Crystal	Symmetry	Case	Functional	Remark	Result
a-In-Zn-O (cation ratio In:Zn = 5:1)	-	In atom (bonded to 5 O; 3.86 Å from the defect) at an O vacancy holding two H (charge +2; as one H on metal and a hydroxyl; the missing O was bonded to 3 In; nearest metals In at 2.0 Å, In at 2.3 Å, In at 2.7 Å, Zn at 2.8 Å and In at 3.5 Å)	HSE06 on r²SCAN geometries	such values missed their lab check, which had only other elements; a learned potential made the glass	¹¹⁵In NQCC (C_Q) 133 MHz
gaseous InH2(NiPr2)	-	name: (diisopropylamido)dihydridoindium	G0W0@ωB97X-D3(BJ)//ωB97X-D3(BJ)	not checked against measurements	binding energy of occupied level 14 counted down from the HOMO, degenerate levels counted once 17.9 eV; binding energy of occupied level 15 counted down from the HOMO, degenerate levels counted once 19.6 eV; binding energy of occupied level 16 counted down from the HOMO, degenerate levels counted once 22.2 eV; binding energy of occupied level 17 counted down from the HOMO, degenerate levels counted once 22.6 eV; binding energy of occupied level 18 counted down from the HOMO, degenerate levels counted once 24.1 eV; binding energy of occupied level 19 counted down from the HOMO, degenerate levels counted once 24.3 eV
bare (0001) face of alpha-phase Al₂O₃	-	ligand transfer O* + PCl3 → O-PCl2* + Cl*, which hands Cl to a top Al atom (originally bonded to 3 O), simulation cell with a 1.37 nm² cross-section parallel to the surface	rev-vdW-DF2//r²SCAN+rVV10	not checked against measurements; other bonds change too	reaction energy ΔE_r from the isolated reactants to the product -4.49 eV
clean Si(001)-(2×1) apart from the reaction site	-	reaction SnCl3* → SnCl2* + Cl* (decomposition of an adsorbed fragment; the group's Cl moves to a surface Si atom that is three or more bonds from its site, and its Sn atom bonds to a surface Si atom that is three or more bonds from its site) at the two atoms of one dimer (Si-SnCl3 and Si-Cl), cell cross-section 2.36 nm² parallel to the surface	HSE06-D3(BJ)//r²SCAN+rVV10	r2SCAN+rVV10 missed its lab check on barriers; a higher saddle may lie on the way; may be too high, as neighbouring dimers tilt alike at a saddle; the saddle covers only a later part of the step; the saddle covers only part of the step; the surface rearranged as it relaxed	reverse reaction barrier -0.07 eV
amorphous InGaZnO₄ with a low mass density of 5.24 g cm⁻³	-	In atom (neighbours O at 2.09, 2.10, 2.15, 2.18 and 2.22 Å; nearest metal Zn at 3.21 Å; 3.49 Å from the defect) at an O vacancy with one H 4.1 Å away (charge 0; as H on metal; the missing O was bonded to 2 In and 1 Zn; the metals nearest to the vacant site are In at 1.8 Å, In at 1.9 Å, Zn at 2.2 Å, Zn at 2.5 Å and In at 3.5 Å)	HSE06 on r²SCAN geometries	a learned potential made the glass; this form is never the stable one in HSE06	l = 0 component of the spin population in the atom's PAW augmentation sphere 0.002 electrons; spin-up minus spin-down p occupancy of the atom's PAW sphere 0.000 electrons; d-orbital spin population in the atom's PAW sphere 0.000 electrons
non-crystalline Ga₂O₃	-	Ga atom (with a share of the trapped electrons; neighbours O at 1.90, 1.96 and 1.97 Å; nearest metal Ga at 2.73 Å; 1.25 Å from the defect) at an O vacancy (charge 0; the missing O was bonded to 4 Ga; nearest metals Ga at 1.2 Å, Ga at 1.7 Å, Ga at 2.2 Å, Ga at 2.5 Å and Ga at 3.5 Å)	LAK ΔSCF on r²SCAN geometries	not checked against measurements; a learned potential made the glass	gallium 2p core-level binding energy minus its mean value in the film without defects -0.55 eV
copper	No. 225	Si_Cu–Ti_Cu defect pair, 108-site cell, d_pair = 2.63 Å, site-to-site distance 2.53 Å, 4 host neighbors in common	r2SCAN	this method missed its lab check on indium's pairs in Cu and Ag	binding energy of the complex (positive if association is favoured) 0.087 eV
tetragonal phase of Hf₀.₅Zr₀.₅O₂ (space group P42/nmc) with N and F substituted on 3.12% and 3.12% of the anion sites, respectively	-	zero stress, one Hf₁₆Zr₁₆O₆₀N₂F₂ special quasirandom structure (SQS)	HSE06	the same calculation in r2SCAN+rVV10 missed its lab check; the tetragonal cell is distorted, and is tetragonal only on average	mean static dielectric constant at fixed strain 38.6; lowest principal static dielectric constant at constant strain 19.4; middle principal static relative permittivity at fixed strain 39.0; largest principal static dielectric constant at fixed strain 57.3
reactant complex of the gas-phase abstraction Cu(Me-amd) + O → Cu(CH3NC(CH3)NCH2) + OH	-	triplet; Me-amd: N,N'-dimethylacetamidinate	r²SCAN-D4//ωB97X-D3(BJ)	not checked against measurements	298 K enthalpy referenced to the isolated reactants -326.5 kJ mol⁻¹
the reaction Ir(CH2CHCH2)(CO)3* + O* → Ir(CH2CCH2)(CO)3* + OH* on Ir(211) precovered with 7.7 O per nm²	-	1.82 nm² cell	harmonic transition-state theory on r²SCAN+rVV10//rev-vdW-DF2	the same calculation in rev-vdW-DF2 missed its lab check on clean surfaces' barriers; an adsorbed state may be short-lived; it may split as it lands; the barrier may be too high, as the path starts above the reactants' lowest state; may be too fast, as any rise to the separated fragments isn't counted	log10(k_f/s⁻¹) at 200 °C, per site at unit coverages -4.9; log10(k_f/s⁻¹) at 300 °C, per site at unit coverages -1.9; log10(k_f/s⁻¹) at 400 °C, per site at unit coverages 0.2
amorphous In-Ga-Zn-O (In:Ga:Zn = 2:1:1)	-	In atom (bonded to 5 O; to 4 O without the defect; 3.99 Å from the defect) at an O vacancy with one H 2.6 Å away (charge -1; as H on metal; the missing O was bonded to 2 In and 2 Zn; the metals nearest to the vacant site are Zn at 1.6 Å, In at 1.9 Å, In at 2.1 Å, Zn at 2.5 Å and Zn at 3.5 Å)	HSE06 on r²SCAN geometries	such values missed their lab check, which had only other elements; a learned potential made the glass; metals trap two of the electrons, and in HSE06 such forms are almost never as stable as charge +1	¹¹⁵In NQCC (C_Q) 254 MHz
Aurivillius-phase SrBi2Ta2O9	Cmc21	Cd on Ta's site	HSE06	the host's gap is unsure	(0/-3) transition level above the valence band 1.30 eV; (0/-3) transition level below the conduction band 2.46 eV
bare Mo(110)	-	band of the wag of H bonded to Mo and Si (one mode per cell) at the reacting site after the step SiH3(NiPr2) → SiH3* + NiPr2*, 1.1 nm² cell	r²SCAN+rVV10	such values missed their lab check in r2SCAN+rVV10; the product may have lower forms	band position (harmonic approximation) 350 cm-1; ν̃_harm with H replaced by ²H 251 cm-1
Ca and Ge co-doped wurtzite GaN (12.5% and 12.5% of cation sites, respectively)	-	zero stress, one Ga₃₆Ca₆Ge₆N₄₈ special quasirandom structure (SQS)	r2SCAN	not checked against measurements	ε_⊥^S (static, E ⊥ c) 10.51; static dielectric constant along c at fixed strain 11.27
2H-aluminum nitride	-	Tc-on-Al substitution, μ_tot(q = -1) = 5 μB, μ_tot(q = -2) = 4 μB	r2SCAN	-	generalised configuration coordinate offset ΔQ between the -1 and -2 charge states 3.16 amu^½ Å; largest atom displacement on changing charge state, -1/-2 0.29 Å
neutral aqueous hydrolysis of GeH₂(SiH₃)–SiH₃ (a cluster mimicking SiGe) at the Ge–Si bond	-	+6 explicit H2O, pure H2O, direct, no adduct	r²SCAN-D4/SMD//B3LYP-D4	this method missed its lab check; rough, as its top isn't a saddle; ωB97M-V's barriers for Ge and SiGe are far above those from measured etch rates	overall free-energy barrier ΔG‡ (25 °C, largest climb from the reactants or any earlier minimum) 186.1 kJ mol⁻¹; log10(k_Eyring/s⁻¹) per bond at 25 °C in pure water -19.8
ordered In₀.₂₅Al₀.₇₅As	No. 215	interstitial N, chemically ordered alloy	DD-RSH-CAM	-	nearest-neighbour N–Al distance, charge state +1 1.78 Å; nearest-neighbour N–As distance, charge state 0 1.83 Å; nearest-neighbour N–Al distance, charge state -1 1.79 Å; nearest-neighbour N–Al distance, charge state -3 1.85 Å
dititanium nitride	No. 136	interstitial Zn diffusion	optB86b-vdW on r²SCAN geometries	not checked against measurements	migration barrier E_m (∥ [001]) 0.10 eV; activation energy for migration in three dimensions 2.65 eV; formation energy of the highest transition state for Zn migration, referenced to bulk Zn 3.79 eV
shorted capacitor of wurtzite Al0.67Sc0.33N (0001) on Pt(111) and under Nb-ended NbN(111)	-	8 cation planes thick, ordered alloy with zigzag chains of the rarer cation, fcc Pt and rock-salt NbN strained to fit the film, abrupt single-domain model, polarized toward the top interface, planes counted from the interface that the polarization points away from	r²SCAN+rVV10	not checked against measurements; the top electrode is strained by up to 5.0%	cation–anion polar displacement along the film normal in cation plane 1 0.38 Å; cation–anion polar displacement along the film normal in cation plane 2 0.45 Å; cation–anion polar displacement along the film normal in cation plane 3 0.45 Å; cation–anion polar displacement along the film normal in cation plane 4 0.44 Å; cation–anion polar displacement along the film normal in cation plane 5 0.44 Å; cation–anion polar displacement along the film normal in cation plane 6 0.45 Å
a-In-Zn-O (cation ratio In:Zn = 1:3)	-	O atom (bonded to 1 In and 2 Zn; 2.59 Å from the defect) at interstitial H (charge -1; as H on metal; nearest metals Zn at 1.7 Å, In at 1.9 Å, Zn at 2.2 Å, In at 2.5 Å and Zn at 2.9 Å)	r2SCAN	such values missed their lab check; a learned potential made the glass; usually not the lowest form at this charge	C_Q (e²qQ/h) of ¹⁷O 2.30 MHz; quadrupole asymmetry parameter η 0.82
the second transition state in the aqueous cleavage of the Si-N bond of Si(NH2)(OH)2-NHSiH3 (a cluster model of silicon nitride) by OH⁻ with N(CH3)4⁺	-	3 further explicit waters, etchant at 1 mol/L, its parts already together, associative path; at this point: 2 H transfers	B3LYP-D4/C-PCM	-	silicon–nitrogen separation along the bond to the leaving group 1.747 Å; imaginary frequency (absolute value) 1039 cm-1
a-SiO₂ slab with a surface OH concentration of 4.1 per nm²	-	reaction O-H* + O-GeMe3* → (O)2GeMe2* + CH4 (later ligand exchange; following O-H* + GeMe4 → O-GeMe3* + CH4; the grafted Ge is bonded to one O of the surface), calculated in a cell of 1.45 square nanometers	RPBE//r²SCAN+rVV10	not checked against measurements; one patch of a glass that a learned potential made	E(separated products) − E(initial state) -0.41 eV; reaction energy excluding product desorption -0.34 eV; gaseous product desorption energy -0.07 eV
GaAs(110) with Ga-OH and As-H surface groups, one on each top Ga and As atom	-	reaction O-H* + ZnEt2 → O-ZnEt* + C2H6 (first ligand exchange), cell cross-section 1.35 nm² parallel to the surface	rev-vdW-DF2//r²SCAN+rVV10	not checked against measurements	ΔE_ads before reaction (negative if bound) -0.65 eV; energy change on going from the separated reactants to the separated products -1.25 eV; reaction energy from separated reactants to adsorbed products, before desorption -1.47 eV; product desorption energy 0.22 eV
reaction Ru(MeCp)2* → Ru(cyclo[C(CH2)CHCHCHCH])(MeCp)* + H* on Ru(0001) precovered with 7.5 CO per nm²	-	1.59 nm² of surface per periodic cell	rev-vdW-DF2	-	C–H distance in the transition state, breaking bond 1.50 Å; transition-state imaginary-mode wavenumber with immobile slab atoms, sign dropped 968 cm-1; q_Bader(ads) at the TS 0.27 e; ΔE_ZPE‡ for the forward reaction -0.13 eV